Q: What does LC-ωPBE-D3(BJ)/SMD//B3LYP-D4 give for the Ge-Si bond-breaking step in wet etching of SiGe (modeled by the GeH₂(SiH₃)-SiH₃ cluster) by liquid water (neat H₂O, direct path not via an adduct, 4 added explicit H₂O) (remark: this method missed its lab check)?
A: The free energy of the pre-reaction complex with respect to the isolated reactants at 25 °C is 24.0 kJ mol⁻¹, the Gibbs energy with respect to the infinitely separated reactants of the intermediate with the bond cleaved and a new group attached to the centre at 25 °C is 199.7 kJ mol⁻¹ and the ΔGPC relative to isolated reactants (T = 25 °C) is 36.5 kJ mol⁻¹.

Task: estimate the ωB97M-V/C-PCM//B3LYP-D4 result for the aqueous-phase indium–arsenic bond oxidation of In(OH)₂(H₂O)-AsH₂ (a model cluster for InAs) with H₂O₂ as the oxidizing agent and H₃O⁺ present (stepwise oxidation by 1 molar preassociated etchant with 3 added explicit waters) (remark: this method missed its lab check; includes the metal's uptake of water; the metal may hold too few waters).
Answer: free energy of the pre-reaction complex with respect to the isolated reactants at 25 °C -82.7 kJ mol⁻¹, Gibbs energy of I1 relative to the free reactants, with the bond whole and no new non-water group on the metal once the oxidant has split, at 25 °C -333.8 kJ mol⁻¹, relative free energy of TS2 at 25 °C (In-O bond formation, separated reactants taken as zero) -311.7 kJ mol⁻¹ and Gibbs energy of the second intermediate relative to the separated reactants (with the bond whole and a new group other than water on the metal after the oxidant has split, 25 °C) -334.8 kJ/mol

Task: estimate the r2SCAN-D4/SMD//B3LYP-D4 result for HF-induced Ge–N bond rupture in the oxidized germanium nitride surface model GeF₃-NH₂ under aqueous conditions (3 additional explicit H₂O, etchant at 1 mol L⁻¹, associative reaction path) (remark: this method missed its lab check).
Answer: free energy of the pre-reaction complex with respect to the isolated reactants at 25 °C 27.8 kJ mol⁻¹, Gibbs free energy of the first intermediate (adduct) relative to the separated reactants at 25 °C -33.6 kJ mol⁻¹, ΔG(TS2, 2 H transfers) vs. separated reactants at 25 °C -34.0 kJ mol⁻¹, ΔG(IM2) relative to isolated reactants (adduct, T = 25 °C) -55.0 kJ mol⁻¹, Gibbs free energy of TS3 (Ge-O bond formation) relative to the separated reactants at 25 °C -45.6 kJ mol⁻¹ and ΔG(separated reactants → adduct IM3) at 25 °C -111.0 kJ mol⁻¹

Q: What does PBE0-D3(BJ)/SMD//B3LYP-D4 give for the silicon nitride wet-etch step in which aqueous H₃O⁺ breaks the Si-N bond of the model cluster SiF₃-N(SiH₃)₂ by acid hydrolysis (2 additional explicit H₂O, etchant at 1 mol L⁻¹, associative reaction path) (remark: this method missed its lab check)?
A: The free energy of the pre-reaction complex with respect to the isolated reactants at 25 °C is 35.7 kJ mol⁻¹, the Gibbs free energy of the first transition state (Si-O bond formation) relative to the separated reactants at 25 °C is 67.1 kJ mol⁻¹, the Gibbs free energy of the first intermediate (adduct) relative to the separated reactants at 25 °C is 64.3 kJ mol⁻¹, the TS2 free energy referenced to the free reactants (H-transfer step, T = 25 °C) is 71.9 kJ mol⁻¹, the ΔG(IM2) relative to isolated reactants (adduct, T = 25 °C) is 41.1 kJ mol⁻¹ and the ΔG(separated reactants → adduct IM3) at 25 °C is 34.6 kJ mol⁻¹.

Q: What does ωB97M-V/SMD//B3LYP-D4 give for the reaction SiH(SiH₃)₂-SiH₃ + OH⁻ (Si-Si cleavage, aqueous, Si cluster model) (2 additional explicit H₂O, etchant at 1 mol L⁻¹, associative reaction path) (remark: this method missed its lab check)?
A: The free energy of the pre-reaction complex with respect to the isolated reactants at 25 °C is 30.5 kJ mol⁻¹, the Gibbs free energy of the first transition state (Si-O bond formation) relative to the separated reactants at 25 °C is 37.9 kJ mol⁻¹, the Gibbs free energy of the first intermediate (adduct) relative to the separated reactants at 25 °C is 20.1 kJ mol⁻¹, the G(TS2) − G(separated reactants) for the Si–Si bond-breaking step at 25 °C is 47.7 kJ mol⁻¹, the Gibbs energy of the 2nd intermediate with respect to the infinitely separated reactants at 25 °C (bond ruptured, new group attached to the centre) is 33.9 kJ mol⁻¹ and the relative Gibbs energy of the third transition state (hydrogen transfer, 25 °C, separated reactants = 0) is 36.5 kJ mol⁻¹.

Q: What does ωB97M-V/C-PCM//B3LYP-D4 give for the aqueous cleavage of the Si-Si bond of Si(OH)3-SiH2PH2 (a cluster model of phosphorus-doped silicon) by HF (3 additional explicit H₂O, etchant at 1 mol L⁻¹, associative reaction path) (remark: this method missed its lab check)?
A: The free energy of the pre-reaction complex with respect to the isolated reactants at 25 °C is 21.8 kJ mol⁻¹, the Gibbs free energy of the first transition state (Si-F bond formation) relative to the separated reactants at 25 °C is 57.8 kJ mol⁻¹, the Gibbs free energy of the first intermediate (adduct) relative to the separated reactants at 25 °C is 38.4 kJ mol⁻¹, the G(TS2) − G(separated reactants) for the Si–Si bond-breaking step at 25 °C is 79.5 kJ mol⁻¹, the Gibbs energy of the 2nd intermediate with respect to the infinitely separated reactants at 25 °C (bond ruptured, new group attached to the centre) is 61.1 kJ mol⁻¹ and the relative Gibbs energy of the third transition state (hydrogen transfer, 25 °C, separated reactants = 0) is 60.9 kJ mol⁻¹.

Task: estimate the PBE0-D3(BJ)/SMD//B3LYP-D4 result for the aqueous oxidation of the Si-Ge bond of Si(OH)2-Ge on an edge of a ten-atom cage cut from silicon and capped with H, as on a (100) face, with Si elsewhere (a cluster model of SiGe) by HO2⁻ (stepwise oxidative pathway, 1 M etchant, 3 added explicit waters) (remark: this method missed its lab check).
Answer: free energy of the pre-reaction complex with respect to the isolated reactants at 25 °C -26.8 kJ mol⁻¹, Gibbs free energy of the first transition state (Si-O bond formation) relative to the separated reactants at 25 °C 23.4 kJ mol⁻¹, Gibbs free energy of the intermediate (adduct) relative to the separated reactants at 25 °C -11.2 kJ mol⁻¹, Gibbs energy at 25 °C of the 2nd TS (forming bond Ge–O, breaking bonds Si–Ge and O–O, one hydrogen transfer) minus that of the separated reactants -2.0 kJ mol⁻¹ and ΔGPC relative to isolated reactants (T = 25 °C) -439.7 kJ mol⁻¹

Task: estimate the r2SCAN-D4/SMD//B3LYP-D4 result for the aqueous oxidation of the Ge-Ge bond of Ge(OH)3-GeH3 (a cluster model of germanium) by peracetic acid with HF (3 further explicit waters, etchant at 1 mol/L, its parts already together, multistep oxidation) (remark: this method missed its lab check).
Answer: free energy of the pre-reaction complex with respect to the isolated reactants at 25 °C 10.1 kJ mol⁻¹, Gibbs free energy of the first transition state (Ge-F bond formation) relative to the separated reactants at 25 °C 47.6 kJ mol⁻¹, Gibbs free energy of the first intermediate (adduct) relative to the separated reactants at 25 °C 9.4 kJ mol⁻¹, ΔG(TS2, 3 H transfers) vs. separated reactants at 25 °C 50.9 kJ mol⁻¹, ΔG(IM2) relative to isolated reactants (adduct, T = 25 °C) 50.4 kJ mol⁻¹ and Gibbs free energy of TS3 (Ge-O bond formation) relative to the separated reactants at 25 °C 73.1 kJ mol⁻¹

Task: estimate the r2SCAN-D4/SMD//B3LYP-D4 result for the aqueous cleavage of the Si-N bond of Si(NHSiH3)(OH)2-NHSiH3 (a cluster model of silicon nitride) by H2F3⁻ (3 further explicit waters, etchant at 1 mol/L, associative path) (remark: this method missed its lab check).
Answer: free energy of the pre-reaction complex with respect to the isolated reactants at 25 °C 1.4 kJ mol⁻¹, G_rel of the Si–F bond-forming, H-transfer transition state TS1 (25 °C, zero at separated reactants) 42.8 kJ mol⁻¹, Gibbs free energy of the intermediate (adduct) relative to the separated reactants at 25 °C -14.8 kJ mol⁻¹, Gibbs free energy change ΔG on going from the separated reactants to the second TS (Si–N scission) at 25 °C -7.4 kJ mol⁻¹ and ΔGPC relative to isolated reactants (T = 25 °C) -58.0 kJ mol⁻¹

Q: What does PBE0-D3(BJ)/SMD//B3LYP-D4 give for the aqueous cleavage of the Si-N bond of SiF2-NH in the ring SiF2NH(SiH2NH)3 (a cluster model of silicon nitride) by water (helped by H3PO4) (3 further explicit waters, etchant at 1 mol/L, associative path) (remark: this method missed its lab check)?
A: The free energy of the pre-reaction complex with respect to the isolated reactants at 25 °C is 15.8 kJ mol⁻¹, the Gibbs free energy of the first transition state (Si-O bond formation) relative to the separated reactants at 25 °C is 32.9 kJ mol⁻¹, the Gibbs free energy of the first intermediate (adduct) relative to the separated reactants at 25 °C is 20.5 kJ mol⁻¹, the TS2 free energy referenced to the free reactants (H-transfer step, T = 25 °C) is 23.7 kJ mol⁻¹, the ΔG(IM2) relative to isolated reactants (adduct, T = 25 °C) is 6.0 kJ mol⁻¹ and the Gibbs free energy of TS3 (Si-O bond formation) relative to the separated reactants at 25 °C is 39.9 kJ mol⁻¹.

Q: What does ωB97M-V/SMD//B3LYP-D4 give for the oxidation of the Si-Si bond in the silicon cluster model SiH₂F-SiH₃ by aqueous H₂O₂/HCl (one-step oxidation by 1 molar preassociated etchant with 3 added explicit waters) (remark: this method missed its lab check)?
A: The free energy of the pre-reaction complex with respect to the isolated reactants at 25 °C is 18.6 kJ mol⁻¹, the transition-state Gibbs free energy relative to separated reactants, formation of 3 Si-O bonds with Si-Si and O-O cleavage and 2 H transfers at 25 °C is 93.5 kJ mol⁻¹ and the ΔGPC relative to isolated reactants (T = 25 °C) is -522.6 kJ mol⁻¹.

Q: What does r2SCAN-D4/SMD//B3LYP-D4 give for the aqueous cleavage of the Si-C bond of SiF₃-C₂H₅ (a cluster model of a low-k film, as made or after a plasma) by F⁻ (3 additional explicit H₂O, etchant at 1 mol L⁻¹, associative reaction path) (remark: this method missed its lab check)?
A: The free energy of the pre-reaction complex with respect to the isolated reactants at 25 °C is 33.6 kJ mol⁻¹, the Gibbs energy of the first transition state relative to the separated reactants (Si-F forms and Si-O forms, 25 °C) is 85.7 kJ/mol, the Gibbs free energy of the intermediate (adduct) relative to the separated reactants at 25 °C is 21.5 kJ mol⁻¹, the G_rel(TS2) at 25 °C (Si–C bond rupture and H transfer, separated reactants = 0) is 107.1 kJ mol⁻¹ and the ΔGPC relative to isolated reactants (T = 25 °C) is -113.1 kJ mol⁻¹.

Q: What does LC-ωPBE-D3(BJ)/SMD//B3LYP-D4 give for the aqueous oxidation of the Si-Ge bond of SiH3-GeH3 (a cluster model of SiGe) by H2SO5 (3 further explicit waters, etchant at 1 mol/L, its parts already together, one-step oxidation) (remark: this method missed its lab check)?
A: The free energy of the pre-reaction complex with respect to the isolated reactants at 25 °C is 26.8 kJ mol⁻¹, the free-energy barrier relative to infinitely separated reactants, Si-O forms, Ge-O forms, Si-Ge breaks, O-O breaks, 2 H transfers, 25 °C is 147.8 kJ mol⁻¹ and the ΔGPC relative to isolated reactants (T = 25 °C) is -422.6 kJ mol⁻¹.

Q: What does PBE0-D3(BJ)/SMD//B3LYP-D4 give for the aqueous cleavage of the Ge-Ge bond of GeH2(OH)-GeH3 (a cluster model of germanium) by OH⁻ with N(CH3)4⁺ (3 further explicit waters, etchant at 1 mol/L, its parts already together, associative path) (remark: this method missed its lab check)?
A: The free energy of the pre-reaction complex with respect to the isolated reactants at 25 °C is 2.1 kJ mol⁻¹, the G_rel of the Ge–O bond-forming, H-transfer transition state TS1 (25 °C, zero at separated reactants) is 34.8 kJ mol⁻¹, the Gibbs free energy of the first intermediate (adduct) relative to the separated reactants at 25 °C is 24.7 kJ mol⁻¹, the G(TS2) − G(separated reactants) for the Ge–Ge bond-breaking step at 25 °C is 63.2 kJ mol⁻¹, the Gibbs energy of the 2nd intermediate with respect to the infinitely separated reactants at 25 °C (bond ruptured, new group attached to the centre) is 49.7 kJ mol⁻¹ and the relative Gibbs energy of the third transition state (hydrogen transfer, 25 °C, separated reactants = 0) is 66.9 kJ mol⁻¹.

Q: What does ωB97M-V/C-PCM//B3LYP-D4 give for aqueous-phase scission of the Si-N linkage of the cluster Si(NH₂)₂(OH)-N(SiH₃)₂ (model for Si3N4) by HO₂⁻, keeping the anion's O-O bond unbroken (3 additional explicit H₂O, etchant at 1 mol L⁻¹, associative reaction path) (remark: this method missed its lab check)?
A: The free energy of the pre-reaction complex with respect to the isolated reactants at 25 °C is 0.5 kJ mol⁻¹, the Gibbs free energy of the first transition state (Si-O bond formation) relative to the separated reactants at 25 °C is 64.4 kJ mol⁻¹, the Gibbs free energy of the first intermediate (adduct) relative to the separated reactants at 25 °C is 11.5 kJ mol⁻¹, the ΔG(IM2) relative to isolated reactants (adduct, T = 25 °C) is 65.7 kJ mol⁻¹, the Gibbs free energy of TS3 (Si-N bond cleavage) relative to the separated reactants at 25 °C is 65.9 kJ mol⁻¹ and the ΔGPC relative to isolated reactants (T = 25 °C) is -22.3 kJ mol⁻¹.

Task: estimate the DLPNO-CCSD(T)/CBS//B3LYP-D4 plus ωB97M-V/SMD solvation result for breaking of the Si-Si bond in the anionic cluster Si(OH)₃-SiH₂BH₃⁻ by OH⁻ in water (B-doped silicon modelled as a cluster) (3 additional explicit H₂O, etchant at 1 mol L⁻¹, associative reaction path) (remark: this method missed its lab check; continuum solvation is poor at so high a charge).
Answer: free energy of the pre-reaction complex with respect to the isolated reactants at 25 °C -3.9 kJ mol⁻¹, Gibbs free energy of the first transition state (Si-O bond formation) relative to the separated reactants at 25 °C 54.7 kJ mol⁻¹, Gibbs free energy of the intermediate (adduct) relative to the separated reactants at 25 °C 38.0 kJ mol⁻¹, free energy of the second transition state (Si–Si bond breaking with hydrogen transfer) with respect to the isolated reactants at 25 °C 80.1 kJ mol⁻¹ and ΔGPC relative to isolated reactants (T = 25 °C) -116.7 kJ mol⁻¹

Task: estimate the DLPNO-CCSD(T)/CBS//B3LYP-D4 plus ωB97M-V/SMD solvation result for the reaction of H₃O⁺(aq) with the SiGe model cluster GeH₃-SiH₃ that hydrolyzes the Ge–Si bond (3 additional explicit water molecules, 1 M etchant, direct pathway without adduct formation) (remark: this method missed its lab check).
Answer: free energy of the pre-reaction complex with respect to the isolated reactants at 25 °C 35.3 kJ mol⁻¹, free energy of activation for Ge–O bond formation with Ge–Si bond cleavage and 2 hydrogen transfers at 25 °C, measured from the isolated reactants 215.3 kJ mol⁻¹ and ΔGPC relative to isolated reactants (T = 25 °C) 31.1 kJ mol⁻¹

Task: estimate the ωB97M-V/C-PCM//B3LYP-D4 result for HF attack on a MoO₂(OH)-OMoO₂OH cluster representing MoO₃ with Mo–O bond rupture in aqueous medium (1 more explicit water molecule(s), etchant 1 M, mechanism in which the metal first takes up the new group) (remark: this method missed its lab check; includes the metal's uptake of water; the metal may hold too few waters; forms with a further bridge, which can be much lower, were left out).
Answer: free energy of the pre-reaction complex with respect to the isolated reactants at 25 °C 33.8 kJ mol⁻¹, G_rel of the Mo–F bond-forming, H-transfer transition state TS1 (25 °C, zero at separated reactants) 27.5 kJ mol⁻¹, ΔG of the intermediate vs. separated reactants (bond intact, new ligand other than H2O on the metal, 25 °C) -27.9 kJ mol⁻¹ and ΔGPC relative to isolated reactants (T = 25 °C) 26.3 kJ mol⁻¹